Calculated properties

crystal & space group & system & functional & E$_{f}$ [eV per atom] \\
\hline
beta-Sn3N4 & P63/m & started as P63/m & MACE-MPA-0 (machine-learned potential) & 0.24 \\